Computed values

Calculations on PtCu7 (Fm-3m) with the bands' velocities (r²SCAN, with PBEsol's spin-orbit correction) yield a plasma energy in r2SCAN of 5.84 eV.
Calculations on BaTi2O5 (Cmcm, #63) (gap: HSE06, wavelength: 589, thickness: 500) with r²SCAN with independent particles and HSE06's gap, at 589 nm yield a refractive index at 589 nm, if that lies below the direct gap of 2.311 and a birefringence at 589 nm, if that lies below the direct gap of 0.169.
With r²SCAN, we obtain for the (110) surface of pyrochlore Y2Hf2O7 (Fd-3m) a surface energy of 1.2 J/m².
With r²SCAN, we obtain for a (102)-oriented FeCoB2 surface (Pmc2_1, #26) a surface energy of 2.2 J/m².